Ag7CuAu [Cm] by optB86b-vdW (remark: doubtful: it includes the strain energy of another functional's geometry) => mixing enthalpy with respect to C2/m Ag7Cu2 and C2/m Ag7Au2 0.572 meV per atom